We ran MS1 on IrMoO₅ (iridium molybdenum oxide) (Amm2) (under an applied pressure of 2 GPa) and found that its density of states N(E) averaged over approximately EF ± 0.2 eV is 0.241 states/eV per atom.